DFT results

Task: estimate the PBEsol on HSE06 geometries result for Ga on N's site in wurtzite GaN (P63mc) (charge +3, spin 1/2, about Cs symmetry, nucleus: Ga with 3 N at 1.88 to 1.93 Å and 1 Ga at 2.38 Å, 2.38 Å from the atom with the most spin) (remark: this charge is never the stable one; the isotropic part lacks core polarization).
Answer: A_iso(⁶⁹Ga) 124 MHz and anisotropic part (A∥ − a_iso)/2 of the ⁶⁹Ga hyperfine interaction 40.1 MHz

Q: What does PBEsol ΔSCF on r²SCAN+rVV10 geometries give for a Cl atom (in Cl2Si; bonded to Si) of reacted Si2Cl6 (split into Cl2Si (on Ir and O), Cl3OSi (with O from the slab, on Ir) and Cl (on Ir)) on (111) surface of iridium with 25% of its fcc hollows occupied by oxygen in a 2×2 superstructure (coverage 0.98 × 10¹⁴ cm⁻²) (remark: not checked against measurements; other products may be lower)?
A: The ΔBE(Cl 2p3/2) vs. Cl bonded to Si in Si2Cl6(g) (adsorbate-free surface work function Φ added) is -1.91 eV.